compound	space group	case	method	result
triclinic CaZnSi3O8	P-1	-	HSE06 hybrid DFT	calculated band gap Eg 6.08 eV
Ti3MoGa2	P-3m1	interstitial H	r2SCAN meta-GGA	single-atom hydrogen binding energy in the host -0.32 eV; ΔV on adding one H atom 3.1 Å^3; M_tot(host cell + one H atom) − M_tot(host cell) 0.00 μ_B
monoclinic Pt5S4	P21/c	-	r2SCAN meta-GGA	calculated density 12.08 g/cc; ΔE vs. competing phases 73 meV/atom; cohesion energy 4.88 eV/atom; N(EF) 0.32 per eV per atom
Dy5SiS5	C2/m	-	r2SCAN meta-GGA	enthalpy of formation -2.13 eV/atom
Al2SbP	P-4m2	-	G0W0 with spin-orbit coupling	calculated band gap Eg 1.38 eV
orthorhombic Cs2PbTe3	Pnma	(101) surface plane	r2SCAN+rVV10	surface formation energy 0.22 J/m2
tetragonal Y2BeC2	I4/mmm	(110) surface plane	r2SCAN+rVV10	electron work function 3.53 eV
tetragonal CuMg2InS4	I-42m	-	r2SCAN, averaged at 300 K, over all directions	average effective mass of holes 2.23 mₑ